HSE06 run on c-diindium trioxide, Tc-for-In substitution, charge +2, spin 1, on the In site with 6 O at a mean 2.19 Å, about C2 symmetry, nucleus: In with 6 O at 2.12 to 2.36 Å, 3.87 Å from the atom with the most spin, mean of 2 alike (remark: the isotropic part lacks core polarization) finished: principal ¹¹⁵In hyperfine coupling constant of smallest magnitude = 9.05 MHz, principal ¹¹⁵In hyperfine coupling constant of intermediate magnitude = 9.10 MHz, largest-magnitude principal component of the indium-115 hyperfine interaction = 12.0 MHz